Task: estimate the LDA result for a (11-20)-oriented zinc silicon nitride surface (R3m) (4.6 Å thick film).
Answer: computed energy gap 1.03 eV

Task: estimate the PBEsol result for Pb substituting for Al in zinc-blende AlP (F-43m) (1 in 16).
Answer: substitution energy 2.54 eV

Q: What does HSE06@PBE give for ZrSiC2 (P63mc)?
A: The computed smallest valence-to-conduction band gap at the same k-point is 1.652 eV.

Q: What does MS2 give for HfZrTi₂Si₄Ge₄ (P2) (remark: doubtful: it includes the strain energy of another functional's geometry)?
A: The formation energy from the elements is -0.47 eV/atom.

Task: estimate the PBE result for a (1 1 0)-oriented CoFe surface (Pm-3m) (7.9 Å thick film).
Answer: magnetic moment per atom 2.22 μB/atom

Task: estimate the PBEsol result for a (11-20)-oriented TaNbCN surface (R3m) (9.4 Å thick film).
Answer: mean NN distance 2.101 Å, extent of the slab's atomic coordinates along the surface normal 7.794 Å and shortest interatomic distance d_min 2.031 Å

Task: estimate the PET-MAD-S 1.6 (machine-learned potential) result for the neutral point defect Taᵢ in tantalum(IV) carbide (P3m1) (C-rich environment, 30 atoms per supercell).
Answer: formation enthalpy 2.89 eV

Task: estimate the PBEsol result for the neutral point defect V_In (site 1 of 3) in In₃GaAl₂P₆ (P3m1) (36-atom cell, μi = μi(pure element)) (remark: doubtful).
Answer: formation enthalpy 3.73 eV

Q: What does PBE give for the (11-20) surface of GaAlN2 (P3m1) (7.9 Å film)?
A: The mean NN distance is 1.871 Å, the extent of the slab's atomic coordinates along the surface normal is 6.462 Å and the shortest interatomic distance d_min is 1.802 Å.

Task: estimate the PBEsol+U result for O substituting for N (next to 2 Ti and 4 Zr) in ZrTiN2 (P4/mmm) (1 in 16).
Answer: DOS within ~0.4 eV of EF 0.402 states/eV per atom

Q: What does PBE give for GeSiO₄ (Cmmm)?
A: The unit cell dimension a is 6.129 Å, the cell length b is 6.203 Å, the cell parameter along the c axis is 2.798 Å, the mass per unit volume is 5.142 g cm⁻³, the mean NN distance is 1.823 Å and the shortest interatomic distance d_min is 1.808 Å.

Q: What does rVV10 give for a free-standing 2D crystal of beta-indium(II) selenide (P6₃/mmc) (2 ML)?
A: The ionization energy is 5.77 eV.